{"formula": "SrSnZnSb2", "sg": "Cmc21", "xc": "OFR2", "electronic DOS in a window of about ±0.4 eV centered on the Fermi energy [states/eV per atom]": 0.144}
{"formula": "AgInBi", "sg": "Immm", "case": "(001) surface, 17.6 Å film", "xc": "DFT-LDA", "remark": "doubtful: it includes the strain energy of another functional's geometry", "surface energy σ [J/m^2]": 0.82}
{"formula": "Sr2AgGe2", "sg": "C2/m", "xc": "DFT (PBEsol)", "electronic DOS in a window of about ±0.2 eV centered on the Fermi energy [states/eV per atom]": 0.403, "Voigt–Reuss–Hill shear modulus [GPa]": 29.31, "Hill Young's modulus E_H [GPa]": 71.26, "ν_H": 0.216, "v_L (polycrystal) [km/s]": 3.788, "speed of sound (shear waves, polycrystal) [km/s]": 2.280}
{"formula": "PbSbO2I", "case": "thin (110)-oriented layer, slab thickness of about 11 Å, indexed in the ordered cell, I atoms nearest the surface replaced with Cl", "xc": "HISS", "conduction band minimum below the vacuum level [eV]": 2.94}
{"formula": "ZrTe3", "case": "free-standing 2D crystal", "xc": "HSE06 hybrid DFT", "remark": "doubtful", "workfunction [eV]": 5.01}
{"formula": "ZnSiO3 ilmenite", "case": "In_Si, 1/8 substitution", "xc": "DFT-LDA", "remark": "doubtful: the moment doesn't fit the electron count, so bands are partly filled on this k-mesh", "total spin magnetic moment of the cell [μ_B]": 0.663, "maximum local spin moment [μ_B]": 0.042}
{"formula": "TaMoS4", "sg": "P-6m2", "case": "neutral Ta-on-Mo antisite, 24-atom cell", "xc": "r2SCAN+D3(BJ)", "average nearest-neighbor outward relaxation at the defect site [angstrom]": 0.023, "maximum host-atom displacement [angstrom]": 0.025}
{"formula": "Cu8Si(100) surface", "sg": "I4/mmm", "case": "t_film = 11.3 Å", "xc": "r2SCAN meta-GGA", "surface energy σ [J/m^2]": 1.72}
{"formula": "Zr5TaAsN5", "sg": "P1", "case": "pair arrangement: intermediate", "xc": "HSE06 hybrid DFT", "remark": "doubtful: it includes the strain energy of another functional's geometry", "pair binding energy (negative = bound) [eV]": -1.232}
{"formula": "A15 Ti3Au", "case": "W_Au, W doping level: 25%", "xc": "MS2", "electronic DOS in a window of about ±0.4 eV centered on the Fermi energy [states/eV per atom]": 1.236}
{"formula": "Co8Al(101) surface", "sg": "I4/mmm", "case": "t_film = 9.4 Å", "xc": "r2SCAN meta-GGA", "net magnetization [μ_B/atom]": 1.59}
{"formula": "Rh3Co7", "sg": "Amm2", "xc": "DFT (PBEsol)", "bulk modulus B_0 [GPa]": 238}